Simulation summary

formula  symmetry  theory  result  experiment
Al2O4Zn  Cmcm, no. 63  r²SCAN  a 2.778 Å; b lattice parameter 9.187 Å; c 9.478 Å; ρ 5.033 g cm⁻³; mean nearest-neighbour (NN) spacing 1.906 Å  Al2O4Zn (spinel, Fd-3m): density = 4.58 g/cm³
PbCl2-type CdF2  -  HSE  a 5.851 Å; b lattice parameter 3.630 Å; c 7.042 Å; ρ 6.679 g cm⁻³; mean nearest-neighbour (NN) spacing 2.293 Å; minimum first-shell coordination distance d_min of F 2.292 Å  CdF2 (Fm-3m): density = 6.382 g/cm³ (293 K, given as specific gravity)
In2STe2  Imm2, no. 44  r²SCAN  a 4.392 Å; b lattice parameter 12.79 Å; c 6.053 Å; ρ 5.047 g cm⁻³; mean nearest-neighbour (NN) spacing 2.582 Å  -
HfO2Se2Zr  Pmm2, no. 25  GGA-PBEsol  a 3.930 Å; b lattice parameter 3.943 Å; c 7.564 Å; ρ 6.513 g cm⁻³; mean nearest-neighbour (NN) spacing 2.219 Å; minimum first-shell coordination distance d_min of Se 2.687 Å  -